mullite-type Bi2Al4O9 was studied in r²SCAN+rVV10, where its highest nuclear quadrupole resonance frequency of ²⁰⁹Bi equals 93.8 MHz.